First-principles data

1. Ag5Au (P-62m, #189), (10-10) surface plane, film 17.1 angstroms in thickness: r2SCAN average nearest-neighbor distance ⟨dNN⟩ 2.844 Å, slab thickness between the outermost nuclei 15.73 Å, smallest interatomic separation 2.793 Å
2. Al6Ni2Co3Rh (C2/m, #12), (001) surface plane, film 6.1 angstroms in thickness: PBEsol average nearest-neighbor distance ⟨dNN⟩ 2.439 Å, slab thickness between the outermost nuclei 4.262 Å, smallest interatomic separation 2.393 Å
3. Ta2ZrN (P4/nmm, #129), (100) surface plane, film 4.9 angstroms in thickness: r2SCAN average nearest-neighbor distance ⟨dNN⟩ 2.241 Å, slab thickness between the outermost nuclei 3.166 Å, smallest interatomic separation 1.955 Å
4. PdRhLa2Ge4 (Amm2, #38), (110) surface plane, film 7.7 angstroms in thickness: r2SCAN average nearest-neighbor distance ⟨dNN⟩ 2.613 Å, slab thickness between the outermost nuclei 6.183 Å, smallest interatomic separation 2.363 Å
5. Fe2Al (P-3m1), (0001) surface, 12.7 Å film: PBEsol average nearest-neighbor distance ⟨dNN⟩ 2.379 Å, slab thickness between the outermost nuclei 11.35 Å, smallest interatomic separation 2.248 Å
6. Zn3Sr (C2/m, #12), (100) surface plane, film 6.1 angstroms in thickness: r2SCAN average nearest-neighbor distance ⟨dNN⟩ 2.708 Å, slab thickness between the outermost nuclei 4.557 Å, smallest interatomic separation 2.528 Å
7. K2NaCdF6 (I4/m), (100) surface, 12.0 Å film: r2SCAN average nearest-neighbor distance ⟨dNN⟩ 2.224 Å, slab thickness between the outermost nuclei 11.10 Å, smallest interatomic separation 2.048 Å
8. PtTiSi2 (Pmn2_1, #31), (100) surface plane, film 10.0 angstroms in thickness: r2SCAN average nearest-neighbor distance ⟨dNN⟩ 2.496 Å, slab thickness between the outermost nuclei 8.151 Å, smallest interatomic separation 2.436 Å
9. Sn2ZnGd (P4/nmm, #129), (101) surface plane, film 11.9 angstroms in thickness: PBEsol average nearest-neighbor distance ⟨dNN⟩ 2.878 Å, slab thickness between the outermost nuclei 11.30 Å, smallest interatomic separation 2.603 Å
10. Ti2Ni (I4/mcm), (101) surface, 13.2 Å film: r2SCAN average nearest-neighbor distance ⟨dNN⟩ 2.478 Å, slab thickness between the outermost nuclei 11.86 Å, smallest interatomic separation 2.390 Å
11. SnAl2Sr3Ge (Imm2, #44), (100) surface plane, film 6.5 angstroms in thickness: r2SCAN average nearest-neighbor distance ⟨dNN⟩ 2.872 Å, slab thickness between the outermost nuclei 4.799 Å, smallest interatomic separation 2.434 Å
12. Pb2SeTe (I41/amd), (001) surface, 9.4 Å film: HSE06 average nearest-neighbor distance ⟨dNN⟩ 3.002 Å, slab thickness between the outermost nuclei 6.661 Å, smallest interatomic separation 2.901 Å
13. Al2Mo2Ti (P4/mbm, #127), (100) surface plane, film 13.5 angstroms in thickness: r2SCAN average nearest-neighbor distance ⟨dNN⟩ 2.538 Å, slab thickness between the outermost nuclei 12.27 Å, smallest interatomic separation 2.462 Å
14. Cu2Ni3Co, (0001)-oriented film, approximately 12 Å thick, with Ru on the outermost Ni sites: PBEsol average nearest-neighbor distance ⟨dNN⟩ 2.445 Å, separation of the outermost nuclei along the surface normal 10.46 Å, minimum distance d_min from a substitution site to any atom in the rest of the slab 2.468 Å
15. Cu4Au (I4/mmm, #139), (110) surface plane, film 3.8 angstroms in thickness: r2SCAN average nearest-neighbor distance ⟨dNN⟩ 2.440 Å, slab thickness between the outermost nuclei 2.275 Å, smallest interatomic separation 2.387 Å
16. Au2La3Si4 (C2/m, #12), (110) surface plane, film 7.9 angstroms in thickness: r2SCAN average nearest-neighbor distance ⟨dNN⟩ 2.616 Å, slab thickness between the outermost nuclei 6.479 Å, smallest interatomic separation 2.369 Å
17. CuIr (P4/nmm, #129), (100) surface plane, film 10.8 angstroms in thickness: r2SCAN average nearest-neighbor distance ⟨dNN⟩ 2.508 Å, slab thickness between the outermost nuclei 9.214 Å, smallest interatomic separation 2.420 Å
18. Mn3Si (Pmmn), (100) surface, 10.2 Å film: PBEsol (remark: doubtful) average nearest-neighbor distance ⟨dNN⟩ 2.402 Å, slab thickness between the outermost nuclei 8.479 Å, smallest interatomic separation 2.344 Å
19. SnAgYTe3 (P2_1/m, #11), (100) surface plane, film 8.5 angstroms in thickness: HSE06 average nearest-neighbor distance ⟨dNN⟩ 2.895 Å, slab thickness between the outermost nuclei 8.831 Å, smallest interatomic separation 2.801 Å
20. ZnNiHf2N (P4/nmm, #129), (100) surface plane, film 10.2 angstroms in thickness: r2SCAN average nearest-neighbor distance ⟨dNN⟩ 2.315 Å, slab thickness between the outermost nuclei 9.357 Å, smallest interatomic separation 2.051 Å
21. NbTa3C2N2 (P-6m2, #187), (11-20) surface plane, film 4.5 angstroms in thickness: r2SCAN average nearest-neighbor distance ⟨dNN⟩ 2.093 Å, slab thickness between the outermost nuclei 2.857 Å, smallest interatomic separation 2.046 Å
22. Ni5Mg (Cmmm, #65), (100) surface plane, film 10.7 angstroms in thickness: r2SCAN average nearest-neighbor distance ⟨dNN⟩ 2.422 Å, slab thickness between the outermost nuclei 9.525 Å, smallest interatomic separation 2.334 Å
23. HfTa2NbN4 (P3m1), (11-20) surface, 7.5 Å film: r2SCAN average nearest-neighbor distance ⟨dNN⟩ 2.102 Å, slab thickness between the outermost nuclei 6.085 Å, smallest interatomic separation 1.987 Å
24. WRuO5 (Pmma, #51), (110) surface plane, film 4.0 angstroms in thickness: r2SCAN average nearest-neighbor distance ⟨dNN⟩ 1.783 Å, slab thickness between the outermost nuclei 4.463 Å, smallest interatomic separation 1.685 Å
25. VKCl6 (F-43m, #216), (110) surface plane, film 10.2 angstroms in thickness: HSE06 average nearest-neighbor distance ⟨dNN⟩ 2.358 Å, slab thickness between the outermost nuclei 10.61 Å, smallest interatomic separation 2.172 Å
26. In2CuPSe2 (I-4m2, #119), (100) surface plane, film 8.2 angstroms in thickness: r2SCAN average nearest-neighbor distance ⟨dNN⟩ 2.465 Å, slab thickness between the outermost nuclei 7.012 Å, smallest interatomic separation 2.343 Å
27. Au3V (P6_3/mmc, #194), (0001) surface plane, film 9.2 angstroms in thickness: PBEsol (remark: not the ground state) average nearest-neighbor distance ⟨dNN⟩ 2.778 Å, slab thickness between the outermost nuclei 7.028 Å, smallest interatomic separation 2.744 Å
28. Ta2Ir2AlSb (I-42d), (110) surface, 8.6 Å film: r2SCAN average nearest-neighbor distance ⟨dNN⟩ 2.553 Å, slab thickness between the outermost nuclei 7.049 Å, smallest interatomic separation 2.488 Å
29. Zn3CdMgTe5, (010)-oriented film, ~9 Å thick, indexed on the ordered crystal's axes, outermost Te replaced by S: PBEsol average nearest-neighbor distance ⟨dNN⟩ 2.447 Å, separation of the outermost nuclei along the surface normal 6.680 Å, minimum distance d_min from a substitution site to any atom in the rest of the slab 2.285 Å
30. Y5NiAu4 (P4/mmm), (101) surface, 6.9 Å film: r2SCAN average nearest-neighbor distance ⟨dNN⟩ 2.834 Å, slab thickness between the outermost nuclei 5.993 Å, smallest interatomic separation 2.432 Å
31. Co2ZrAs2 (P4/nmm, #129), (100) surface plane, film 7.9 angstroms in thickness: PBEsol average nearest-neighbor distance ⟨dNN⟩ 2.353 Å, slab thickness between the outermost nuclei 6.851 Å, smallest interatomic separation 2.197 Å
32. ZrCuF6 (C2/m, #12), (100) surface plane, film 8.6 angstroms in thickness: r2SCAN average nearest-neighbor distance ⟨dNN⟩ 1.901 Å, slab thickness between the outermost nuclei 9.111 Å, smallest interatomic separation 1.756 Å